At the HSE06 on r2SCAN geometries level, an In atom (neighbours O at 2.04, 2.08, 2.15, 2.19 and 2.38 Å; nearest metal Ga at 3.11 Å; 4.35 Å from the defect) at an O vacancy (charge +1; the missing O was bonded to 1 In and 2 Ga; nearest metals Ga at 1.8 Å, Ga at 1.9 Å, In at 2.2 Å, Ga at 3.0 Å and Ga at 3.2 Å) in a-InGaZnO (In:Ga:Zn = 1:4:1) (remark: not checked against measurements; a learned potential made the glass; this method's Ga and In couplings were 30 to 70% too small in two measured radicals; the isotropic part lacks core polarization; this form is never the stable one in HSE06) shows a Fermi contact term for ¹¹⁵In of 63.4 MHz, a principal value of A(¹¹⁵In) with the smallest magnitude of 62.3 MHz, a ¹¹⁵In HFCC (intermediate-magnitude principal component) of 62.9 MHz and an A_max(¹¹⁵In) (hyperfine principal value of largest magnitude) of 65.0 MHz.

At the r2SCAN+rVV10 level, B₂H₆ adsorbed on bare α-quartz SiO₂(0001) with siloxane-bridge termination (molecular adsorption, coverage 0.70 nm⁻²) (remark: not checked against measurements) shows an adsorbate binding energy Eb (more negative = stronger binding) of -0.25 eV.